Computed values

With GGA-PBE, we obtain for Al₂Ni₂RuCuTi₂ [P4mm] (2 + 2 superlattice) a net magnetization of 0.01 μ_B/atom.

With GGA-PBE, we obtain for Bi₂CuNiMn₂ [P-4m2] a net magnetization of 1.47 μ_B/atom.

Calculations on AlMnIn₂O₆ [P-3m1] (2 + 2 superlattice) with r²SCAN yield a net magnetization of 0.40 μ_B/atom.

Calculations on Cu₃PtNiIr [P3m1] (1 + 1 superlattice) with AM05 yield a net magnetization of 0.17 μ_B/atom.

With revPBE, we obtain for rutile vanadium dioxide [P4₂/mnm] a net magnetization of 0.33 μ_B/atom.

Calculations on Co₂SrAs₂ [I4/mmm] with GGA-PBE yield a net magnetization of 0.21 μ_B/atom.

With vdW-DF-C09, we obtain for an isolated sheet of CrPCl (two layers, turned 180°, P over Cl) a net magnetization of 0.67 μ_B/atom.

Calculations on L21 InMnCu₂ with LAK yield a net magnetization of 0.99 μ_B/atom. In the lab, it shows a saturation moment per atom of 1.01 μB (L2_1 (Heusler), per Mn atom, from saturation magnetisation at 0 K, magnetic measurements).

With r²SCAN, we obtain for 2H-barium manganite [P6₃/mmc] (remark: not the ground state) a net magnetization of 0.60 μ_B/atom.

Calculations on a sheet of CoI2 (two layers, turned 180°, I over I) with DFT-LDA yield a net magnetization of 0.34 μ_B/atom.

With r²SCAN, we obtain for NiMnFe₂B₄ [Pm] (1 + 1 superlattice) a net magnetization of 0.47 μ_B/atom.

Calculations on an isolated sheet of cobalt chloride (CoCl₂) (two layers, turned 180°, Cl over a deeper Cl) with r²SCAN yield a net magnetization of 1.00 μ_B/atom.

Calculations on Ni₂CrMnAs₂ [Pm] (2 + 2 superlattice) with GGA-PBE yield a net magnetization of 0.78 μ_B/atom.

With GGA-PBE, we obtain for FeWSi2 [Amm2] a net magnetization of 0.25 μ_B/atom.

Calculations on PtMnTeSe [Pma2] (2 + 2 superlattice) with GGA-PBEsol yield a net magnetization of 0.81 μ_B/atom.

Calculations on an isolated sheet of Bi₂MnTe₄ (two layers, parallel, Te over a deeper Te) with r²SCAN+rVV10 yield a net magnetization of 0.71 μ_B/atom.